With r²SCAN, we obtain for CdHgZnTe3 in P3m1 a lattice constant a of 4.530 Å and a lattice constant c of 11.16 Å.